First-principles data

## orthorhombic Ti₂NbRh₂Cu₂Al in Pmm2, orthorhombic
DFT (LDA) results
remark: doubtful: it includes the strain energy of another functional's geometry
alloy formation enthalpy from the Pmm2 parent compounds Ti₃Rh₂Cu₂Al and Nb₃Rh₂Cu₂Al: -0.007 meV per atom